{"formula": "LaGa2", "sg": "I4_1/amd", "xc": "HSE06", "theoretical bandgap [eV]": 0.00, "experimental value": "LaGa2 (P6/mmm): band gap = 0 eV (a metal, no gap)"}
{"formula": "ZrSi2O6", "sg": "P-31m", "xc": "PBEsol", "static dielectric constant": 19.4}
{"formula": "FePdRhGe", "sg": "F-43m", "xc": "HISS", "remark": "doubtful: the run may have ended in a false, metastable or unconverged electronic or spin state", "net spin moment [Bohr magnetons per atom]": 0.97}
{"formula": "Heusler NbRu2Ga", "xc": "HSE12s", "volume per atom [Å3/atom]": 14.3}
{"formula": "Hf2Zr3NbN6", "sg": "P-62m", "xc": "TM", "enthalpy of formation [eV per atom]": -1.74}
{"formula": "Sr2Ag8ZnHg", "sg": "P-6m2", "xc": "r2SCAN", "remark": "without LO-TO splitting", "ω_max(Γ) [cm-1]": 204}
{"formula": "CsKSn2O3", "sg": "C2", "xc": "MACE-MPA-0+D3(BJ) (machine-learned potential)", "bulk modulus [GPa]": 20}
{"formula": "Sc3LiAl2", "sg": "P4/mmm", "xc": "PBEsol", "volume per atom [Å3/atom]": 19.4}